DFT results

Compound, Symmetry, Case, Functional, Remark, Result, measured
ordered In0.8Al0.2Sb, Imm2, -, PBEsol, doubtful, elastic Debye temperature 200.5 K, -
Ga2Al2SnO8, C2/m, +3% uniaxial strain along [001], revPBE, -, "energy relative to the unstrained cell 6.508 meV/atom; uniaxial stress, positive in tension 6.070 GPa", -
NiFe, R-3m, "under biaxial strain of +1.6% in the (0001) plane, other dimensions fixed", PBE, -, mean distance to the nearest neighbour 2.539 Å; shortest distance from Fe to its first shell of neighbours 2.539 Å; longest distance from Fe to its first shell of neighbours 2.556 Å, -
MgZnO2, P-3m1, -, LDA, doubtful: it includes the strain energy of another functional's geometry, formation energy -2.5 eV per atom, -
LaScSi2O7, C2, at 4 GPa, PBEsol, -, hole mass (harmonic mean over directions) 1.481 m_e, -
Fe4CoPtNi2, P4/mmm, -, EAM (force field), doubtful: it relaxed to a cell whose proportions differ from the given one's by over 8%, lowest optical phonon at the zone centre (negative if imaginary) 72.86 cm⁻¹, -
Sc5InN6, Cmmm, (001) plane strained biaxially by -2%, PBEsol, -, "energy relative to the unstrained cell 13.68 meV/atom; mean in-plane stress, positive in tension -9.877 GPa", -
B1 calcium sulphide, -, -, mBJ, doubtful, computed smallest direct gap 0.442 eV, "smallest direct gap = 5.34 eV (NaCl type, single crystal, 2 K, direct gap at X point)"